First-principles data

Within rev-vdW-DF2, MoOBr₃ on Mo(110) (remark: this method missed its lab check on binding energies) is found to have an adsorption Gibbs free energy ΔG_ads(T, p) at T = 200 °C and p = 10 Pa, harmonic approximation of -4.40 eV, an adsorption Gibbs free energy ΔG_ads(T, p) at T = 300 °C and p = 10 Pa, harmonic approximation of -4.09 eV and an adsorption Gibbs free energy ΔG_ads(T, p) at T = 400 °C and p = 10 Pa, harmonic approximation of -3.79 eV.

Within r2SCAN+rVV10//rev-vdW-DF2, the HCl adsorbate on a Mo/Si-terminated (110) slab of tetragonal MoSi₂ (remark: the same calculation in rev-vdW-DF2 missed its lab check on binding energies; some starts fell apart, so it may be short-lived) is found to have an adsorption Gibbs free energy ΔG_ads(T, p) at T = 200 °C and p = 10 Pa, harmonic approximation of 0.47 eV, an adsorption Gibbs free energy ΔG_ads(T, p) at T = 300 °C and p = 10 Pa, harmonic approximation of 0.67 eV and an adsorption Gibbs free energy ΔG_ads(T, p) at T = 400 °C and p = 10 Pa, harmonic approximation of 0.88 eV.